First-principles data

HSE06@PBE gives B1 NaBr (-2.4% biaxial strain in the (001) plane) a calculated E$_{gap}$ of 5.42 eV. In the lab, unstrained NaBr (NaCl structure, Fm-3m) shows a band gap of 7.5 eV. LDA (VWN) predicts that BiTe (P-3m1) (+2.4% biaxial strain in the (0001) plane, other dimensions held) has a calculated E$_{gap}$ of 0.00 eV.